DFT results

crystal, space group, system, functional, result
Rb2CuTaS4, Fddd, -, HSE06, theoretical minimum direct band gap 3.59 eV; theoretical band gap in the presence of spin-orbit coupling 3.39 eV
Ti2GeO6, #150, spin-restricted, r2SCAN, theoretical minimum direct band gap 2.92 eV
UO2(C3H12N2)(SO4)2·H2O, #13, -, HSE06, theoretical minimum direct band gap 4.40 eV; theoretical band gap in the presence of spin-orbit coupling 4.14 eV
Sc2SnTe4, C2/m, -, HSE06, theoretical minimum direct band gap 0.98 eV; theoretical band gap in the presence of spin-orbit coupling 0.27 eV